Within DFT (r2SCAN), NbCoCuAl in F-43m is found to have a net magnetic moment μ of 0.0 μ_B/atom.
Within DFT (r2SCAN), Ag3O2(CO3)2 in P21/c is found to have a net magnetic moment μ of 0.0 μ_B/atom.